Calculated properties

## Sc2CoCuSn2 (P3m1), 119Sn Mössbauer spectrum
DFT-r2SCAN results
mean isomer shift δ with respect to CaSnO3 or SnO2: 1.61 mm/s